Crystal & Method & Reaction energy of the hop [eV] & Activation barrier E$_{a}$ for the diffusion jump [eV] \\
\hline
O hopping along Si⁰-Si²⁺-O at a Si(001)/SiO2 interface, model B (entry 31: Si-Si 2.34 Å, Si-O-Si 143°) at +4.0% strain with charge -1 & r2SCAN (VASP, relaxed) & 4.99 & 5.08 \\
B hopping along Si²⁺-B(for O)-Si⁴⁺ at a Si(001)/SiO2 interface, model B (across 32: Si-O-Si 168°) at +7.0% strain & PET-MAD (a learned potential) & -0.188 & 1.25 \\
P hopping along Si²⁺-O-Si⁴⁺ at a Si(001)/SiO2 interface, model B (across 29: Si-O-Si 160°) with charge +1 & r2SCAN (VASP, on a learned potential's structure) & 0.587 & 1.34 \\
copper diffusion via Si⁰–Si²⁺–O in Si(001)/SiO$_{2}$ interface model A (entry 20, d(Si–Si) = 2.36 Å, ∠Si–O–Si = 139°) with charge q = +1 & PET-MAD (a learned potential) & 1.75 & 2.11 \\
As migration along the Si⁰–Si³⁺–S path (S substituting for O) at the Si(110)/SiO$_{2}$ interface (model A, entry 43, Si–Si bond length 2.37 Å, Si–O–Si bond angle 145°) under -1.2% strain & PET-MAD (a learned potential) & 0.370 & 0.931 \\
Si hopping along Si⁴⁺-NH(for O)-Si⁴⁺ in amorphous SiO2, model G (across 21: Si-O-Si 130°) & r2SCAN (CP2K, relaxed, test path: True) & -0.910 & 0.811 \\
interfacial Be hopping in Si(001)/SiO$_{2}$ (model A, path Si⁰-Si¹⁺-O, entry 29: r(Si-Si) = 2.37 Å, θ(Si-O-Si) = 141°) & PET-MAD (a learned potential) & -1.29 & 0.389 \\
As migration along the Si⁰-Si²⁺-O path at the Si(001)/SiO$_{2}$ interface under -1.2% strain (model B, entry 21, Si-Si bond length 2.35 Å, Si-O-Si bond angle 142°) & PET-MAD (a learned potential) & 1.22 & 2.28 \\
Si migration along the Si³⁺–O–Si⁴⁺ bridge at the Si(110)/SiO$_{2}$ interface under +4.0% strain (model D, crossing 3, ∠Si–O–Si = 125°) & PET-MAD (a learned potential) & 0.488 & 1.37 \\
C hopping along O-Si⁴⁺-O at a Si(001)/SiO2 interface, model A (around 31: Si-O-Si 161° and 148°) with charge -1 & HSE06 (CP2K, on a learned potential's structure) & -0.958 & 0.315 \\
S migration along the Si¹⁺–Si¹⁺–O path at the Si(110)/SiO$_{2}$ interface (model D, entry 17, Si–Si distance 2.40 Å, Si–O–Si angle 128°) under +4.0% strain & HSE06 hybrid DFT & 2.35 & 3.75 \\
O jump for entry 45 (2.42 Å Si–Si bond, 139° Si–O–Si bridge) of the model C Si(111)–SiO$_{2}$ interface, following Pb–Si²⁺–CH$_{2}$ in place of the host Si⁰–Si²⁺–O unit & PET-MAD (a learned potential) & 1.19 & 3.23 \\